PbCrF6 (lead chromium fluoride) [R-3, no. 148]; DFT (r2SCAN) (remark: without LO-TO splitting); highest-frequency Γ mode without LO–TO splitting 605 cm⁻¹
InGaSe2I2 [Cm, no. 8], biaxially strained by +1.5% in the (010) plane; PET-OMat-S+D3(BJ) (machine-learned potential) (remark: without LO-TO splitting); highest-frequency Γ mode without LO–TO splitting 252 cm⁻¹
KYLuF7 (potassium yttrium lutetium fluoride) [Amm2, no. 38]; PET-MAD-S 1.6+D3(BJ) (machine-learned potential) (remark: without LO-TO splitting); highest-frequency Γ mode without LO–TO splitting 526 cm⁻¹
Ca2AgCuS4 [C2/m]; PET-OMAD-S (machine-learned potential) (remark: without LO-TO splitting); highest-frequency Γ mode without LO–TO splitting 309 cm⁻¹